Sr8As5I (I-4, no. 82) was studied in r2SCAN+rVV10 shifted to the HSE06 gap, where its n_∞ equals 2.76, its high-frequency dielectric constant equals 7.62, its refractive index n (λ = 589 nm) equals 3.42, its long-wavelength birefringence equals 0.027, its birefringence at 589 nm equals 0.081 and its direct-transition absorption onset at α = 1 × 10⁴ cm⁻¹ equals 2.17 eV.
Mn3(SeO3)4 (P-1, no. 2) was studied in HSE, where its theoretical E_gap equals 1.85 eV.